Calculated properties

crystal, case, method, remark, result
"V_O with SH added, near the amorphous Al2O3/amorphous InGaZnO4 interface", 0.2 Å into the a-InGaZnO4 from interface 1, r2SCAN meta-GGA, one site in one model; a lower structure may be missing; the passivant doesn't stay bonded at the defect; an unsure charge correction; not checked against measurements, binding energy (positive if bound) relative to a free SH radical (Fermi level at the VBM of amorphous InGaZnO4) 4.79 eV; binding energy (positive if bound) relative to a free SH radical (Fermi level at mid-gap of amorphous InGaZnO4) 2.53 eV
Si dangling bond (backed by three O) with added SH near the interface of SiO2 on Si(110), 4.3 Å into the a-SiO2 from interface 2, r2SCAN meta-GGA, "one site in one model; the site was built around H, so may be tight; a lower structure may be missing; not checked against measurements", binding energy (positive if bound) relative to a free SH radical (charge 0 before and after) 3.76 eV; binding energy (positive if bound) relative to a free SH radical (Fermi level at the VBM of Si) 3.22 eV; binding energy (positive if bound) relative to a free SH radical (Fermi level at mid-gap of Si) 3.60 eV; binding energy (positive if bound) relative to a free SH radical (Fermi level at the CBM of Si) 3.76 eV